[r2SCAN meta-GGA] bcc Mo Σ5 (001) twist grain boundary containing Y, on the most open Mo site of the GB, 1 solute/0.99 nm² (remark: this method missed its lab check): segregation energy from a substitutional site in bulk Mo (negative if bound) = -1.25 eV